First-principles data

r²SCAN predicts that tetragonal cesium magnesium thallium fluoride (CsMgTlF4) (space group I4mm) has a ΔHf of -3.05 eV/atom.
HSE gives tetragonal ordered Ba0.5Ca0.5WO4 (space group I-4m2) a ΔHf of -2.61 eV/atom.
HSE predicts that CaRuN (space group P42/mmc) has a ΔHf of -0.42 eV/atom.
optB88-vdW predicts that CaTi2Ir2 (space group I4/mmm) (remark: doubtful: it includes the strain energy of another functional's geometry) has a ΔHf of -0.81 eV/atom.
r2SCAN+SOC predicts that trigonal intermetallic Mg2Y3Zn (space group P-3m1) has a ΔHf of -0.19 eV/atom.
SevenNet-l3i5 (machine-learned potential) predicts that tetragonal calcium zinc selenide (Ca4ZnSe5) (space group I-4m2) has a ΔHf of -1.52 eV/atom.
GGA-PBEsol predicts that orthorhombic mercury zinc sulfide (HgZn5S6) (space group C222) has a ΔHf of -0.72 eV/atom.
GGA-PBEsol predicts that monoclinic ordered Al0.5In1.5S2Se (space group Cm) has a ΔHf of -0.63 eV/atom.
DFT-LDA predicts that hexagonal PbZnSSe (space group P6_3mc) (remark: doubtful: it includes the strain energy of another functional's geometry) has a ΔHf of -0.53 eV/atom.
SevenNet-0+D3(BJ) (machine-learned potential) predicts that orthorhombic CuS2Cl (space group C222_1) has a ΔHf of -0.27 eV/atom.
r2SCAN+D3(BJ)-ATM predicts that NaTi2BiO6 (space group R3) has a ΔHf of -2.68 eV/atom.
GGA-PBEsol gives Sc2Ti3Ir (space group R-3m) a ΔHf of -0.31 eV/atom.
LAK gives rhombohedral ZrSi5C6 (space group R3) (remark: doubtful: it includes the strain energy of another functional's geometry) a ΔHf of -0.19 eV/atom.
DFT-LDA gives tetragonal intermetallic Zr8Co3Ni (space group P422) (remark: doubtful: it includes the strain energy of another functional's geometry) a ΔHf of -0.29 eV/atom.
GGA-PBEsol predicts that tetragonal lutetium scandium tantalum oxide (LuScTa2O8) (space group I-4m2) has a ΔHf of -3.08 eV/atom.
r²SCAN predicts that hexagonal scandium indium nitride (Sc2InN) (space group P6_3/mmc) has a ΔHf of -1.35 eV/atom.
MACE-MPA-0 (machine-learned potential) gives orthorhombic hafnium tin bismuth antimonide (Hf4Sn2Bi5Sb) (space group Fmm2) a ΔHf of -0.13 eV/atom.
r²SCAN gives orthorhombic potassium copper bromide (K2CuBr) (space group Cmcm) a ΔHf of -0.82 eV/atom.
DFT-LDA predicts that monoclinic TaNO (space group C2/m) has a ΔHf of -2.40 eV/atom.
MACE-MPA-0 (machine-learned potential) gives tetragonal strontium magnesium zinc nitride (SrMgZnN2) (space group I4mm) a ΔHf of -0.36 eV/atom.
PET-OMat-S (machine-learned potential) predicts that CdGaAsSe (space group R3m) has a ΔHf of -0.44 eV/atom.
GGA-PBEsol predicts that AlB2P2As (space group Imm2) has a ΔHf of -0.16 eV/atom.
MACE-MPA-0 (machine-learned potential) predicts that monoclinic yttrium niobium selenide (YNbSe4) (space group C2/c) has a ΔHf of -1.06 eV/atom.
HSE predicts that monoclinic hafnium zirconium platinum sulfide (Hf2ZrPtS8) (space group C2/m) has a ΔHf of -1.35 eV/atom.
r2SCAN+rVV10+SOC predicts that orthorhombic lead tin sulfide (PbSnS2) (space group Amm2) has a ΔHf of -0.58 eV/atom.
PET-OMAD-S (machine-learned potential) predicts that NaIrS2 (space group P-3m1) has a ΔHf of -0.75 eV/atom.
HSE predicts that V3NbN4 (space group Pmm2) (remark: doubtful: it includes the strain energy of another functional's geometry) has a ΔHf of -1.26 eV/atom.
SCAN gives rhombohedral CaPS3 (space group R-3) (remark: doubtful: it includes the strain energy of another functional's geometry) a ΔHf of -1.21 eV/atom.
DFT-LDA gives hexagonal intermetallic VCu2 (space group P6/mmm) a ΔHf of 0.05 eV/atom.
MACE-MPA-0 (machine-learned potential) gives orthorhombic cesium cadmium selenide (Cs2CdSe2) (space group Ibam) a ΔHf of -1.03 eV/atom.
r2SCAN+rVV10 predicts that tetragonal lutetium chromium oxide (Lu2CrO6) (space group I-42m) has a ΔHf of -3.02 eV/atom.
BLYP predicts that monoclinic Rb2SiF2Cl4 (space group C2/m) (remark: doubtful: it includes the strain energy of another functional's geometry) has a ΔHf of -2.05 eV/atom.